DFT results

PBEsol at r2SCAN's lattice run on zircon-type HfSiO4, Ti_Hf–P_Si pair, q = +1, C2v finished: average distance between the defect P atom and 4 neighboring O atoms = 1.551 Å